magnesium rhodium silicide (Mg2RhSi) (space group No. 194), (10-10) surface, film thickness 3.6 Å / DFT-LDA / work function: 3.1 eV
LaIrZn intermetallic (space group No. 187), (11-20) surface, film thickness 4.3 Å / r²SCAN / work function: 3.0 eV